compound  symmetry  method  remark  result
K2PdPt  Pmma  optB86b-vdW  the magnetic order is undecided  magnetic moment 0.04 μ_B/atom
LiMoO₂(AsO₄)  Pna2₁, orthorhombic  r2SCAN with independent particles and HSE06's gap  -  ion-clamped dielectric constant within the independent-particle approximation (IPA) 3.50; constringence 25.9; spread of the absorption onset energy E_onset between polarisations 0.08 eV; abs. coeff. (589 nm) 0.00 per μm